According to optPBE-vdW, In1 Np2 Rh2 in P4/mbm has an enthalpy of formation of -0.35 eV per atom.
According to DFT-HSE06, Sc4BSb2 in I4/mmm (remark: doubtful: it includes the strain energy of another functional's geometry) has an enthalpy of formation of -0.89 eV per atom.
At the DFT-PBEsol level, Co2 In1 Nb2 in P4/mbm shows an enthalpy of formation of -0.17 eV per atom.
According to DFT-PBEsol, Ba4 S10 Zr3 in I4/mmm has an enthalpy of formation of -1.93 eV per atom.
According to BLYP, C1 N3 Ti2 V2 in Cmmm (remark: doubtful: it includes the strain energy of another functional's geometry) has an enthalpy of formation of -1.17 eV per atom.
At the DFT-PBEsol level, Co1 La3 O1 in Pm-3m shows an enthalpy of formation of -0.89 eV per atom.
At the rev-vdW-DF2 level, Mo1 Nb1 S6 W1 in P3m1 shows an enthalpy of formation of -1.09 eV per atom.
At the DFT-r2SCAN level, F6 I1 Tl1 in R-3m shows an enthalpy of formation of -1.63 eV per atom.
According to MACE-MPA-0 (machine-learned potential), ordered Zn$_{0.25}$Hg$_{0.75}$Te in P-43m has an enthalpy of formation of -0.26 eV per atom.
At the PET-OMAD-S (machine-learned potential) level, Al4 N1 P2 Sb1 in P1 shows an enthalpy of formation of -0.40 eV per atom.
At the DFT-r2SCAN level, SrCaAg2O4 in C2/c shows an enthalpy of formation of -1.72 eV per atom.
At the DFT-r2SCAN level, Ge1 N1 O2 Sc1 in I2$_1$2$_1$2$_1$ shows an enthalpy of formation of -1.95 eV per atom.